Computed values

CuCo3Sn2S8 (Imm2) by r2SCAN -> Fermi-level density of states g(E_F) in the presence of SOC 0.12 per eV per atom
monoclinic TaNbNiP (P2_1/m) by r2SCAN -> Fermi-level density of states g(E_F) in the presence of SOC 0.49 per eV per atom, E_coh with spin-orbit coupling 6.25 eV atom⁻¹